compound	symmetry	case	method	lowest optical phonon at the zone centre (negative if imaginary) [cm⁻¹]	mean lattice thermal conductivity at 300 K [W/(m K)]	lattice thermal conductivity across the c axis at 300 K [W/(m K)]	lattice thermal conductivity along the c axis at 300 K [W/(m K)]	mean lattice thermal conductivity at 300 K with a single isotope of each element [W/(m K)]
Mg5ZnO6	P-3m1	+2.25% biaxial strain in the (0001) plane	GGA-PBEsol	94.01	9.882	11.64	6.355	10.22